r2SCAN gives BaPdAuGa2 [P4/nmm] an EFG Vzz (Pd) of 9.17 ×10²¹ V/m², an EFG asymmetry parameter η at the Pd site of 0.00, a Pd quadrupolar coupling magnitude of 146 MHz and a max. NQR freq. (Pd) of 43.9 MHz.
r2SCAN gives SrLa5Zn4 [P4/mmm] an EFG Vzz (Sr) of -2.12 ×10²¹ V/m², an EFG asymmetry parameter η at the Sr site of 0.00, a Sr quadrupolar coupling magnitude of 15.6 MHz and a max. NQR freq. (Sr) of 2.60 MHz.